r²SCAN gives an O atom (bonded to 2 In and 1 Ga; 2.93 Å from the defect) at interstitial H (charge -1; as H on metal; nearest metals In at 1.9 Å, In at 1.9 Å, Ga at 3.2 Å, Ga at 3.2 Å and Zn at 3.3 Å) in amorphous InGaZnO4 of low density (4.75 g/cm³) (remark: such values missed their lab check; a learned potential made the glass; usually not the lowest form at this charge; includes a lasting rearrangement of the glass; the sign means little, as η is near 1) a NQCC C_Q for ¹⁷O of 4.92 MHz and an EFG tensor asymmetry of 0.90.